crystal & space group & functional & real part of the relative permittivity at 633 nm & imaginary part of the dielectric function at 633 nm \\
\hline
ZnRhNi$_{2}$Sc$_{4}$ & R-3m, rhombohedral & r2SCAN & -1.2 & 8.6 \\
SnAg$_{2}$ & C2/m, monoclinic & r2SCAN & -19 & 17 \\
Ca3Mg3Zn2 & P-62m & r2SCAN & -15 & 8.1 \\
In$_{2}$HgF$_{2}$ & I4/mmm, tetragonal & r2SCAN & 19 & 10 \\
Zr$_{2}$ScTe$_{4}$ & C2/m, monoclinic & r2SCAN+rVV10 & 7.8 & 7.2 \\
Au$_{2}$Sr$_{2}$Ba & P4/mbm, tetragonal & r2SCAN & -7.4 & 9.3 \\
Al$_{10}$Cu$_{2}$La & Fmmm, orthorhombic & r2SCAN & -24 & 29 \\
PdY$_{2}$Ge$_{3}$ & P6/mmm, hexagonal & r2SCAN & 9.3 & 24 \\
Ga$_{2}$NiZr & Cmcm, orthorhombic & r2SCAN & 3.2 & 19 \\
GaPt$_{6}$Ba$_{2}$As & R-3m, rhombohedral & r2SCAN & 5.0 & 18 \\
Bi$_{2}$Ba$_{2}$O$_{5}$ & P4/mmm, tetragonal & r2SCAN & 7.5 & 3.4 \\
AlLaGe & P6$_{3}$/mmc, hexagonal & r2SCAN & -2.2 & 12 \\
Ir$_{3}$VHf$_{2}$ & R-3m, rhombohedral & r2SCAN & 5.4 & 31 \\
Ag$_{6}$Mg$_{5}$Ca & Immm, orthorhombic & r2SCAN & -22 & 9.5 \\
Pd$_{2}$Se$_{3}$ & C2/m, monoclinic & r2SCAN & -5.2 & 24 \\
Rh$_{4}$TiZr$_{3}$ & P4/mmm, tetragonal & r2SCAN & -1.6 & 17 \\